single Ru adatom on W-substituted Cu(100) (W in 1/4 of the top layer) by r2SCAN+rVV10 (remark: this method missed its lab check on metal adatoms; a lower site may have been missed; the adatom is metastable, as it's lower once it enters or rearranges the surface; the adatom is partly embedded, or the surface buckles under it; the added element's arrangement is assumed) → adsorption energy from the free atom (negative if bound) -6.396 eV